Formula, System, Method, Remark, Result
gas-phase reaction P(OiPr)3 + NH3 → P(NH2)(OiPr)2 + iPrOH, -, transition-state theory on ωB97M-V//PBE0-D3(BJ), not checked against measurements; the barrier from the reactants' complex may be much higher, log10 k_eff (s⁻¹) per molecule at 100 Pa co-reactant pressure and 200 °C -21.8; log10 k_eff (s⁻¹) per molecule at 100 Pa co-reactant pressure and 300 °C -17.7; log10 k_eff (s⁻¹) per molecule at 100 Pa co-reactant pressure and 400 °C -14.7
gaseous CF3CHFCF3, "name: 1,1,1,2,3,3,3-heptafluoropropane", ωB97M-V//ωB97X-D3(BJ), -, fluorine 2p content of the orbital vacated by vertical electron removal 66 %; carbon 2p content of the orbital vacated by vertical electron removal 27 %; RMS radius of the orbital vacated by vertical ionization 1.8 angstrom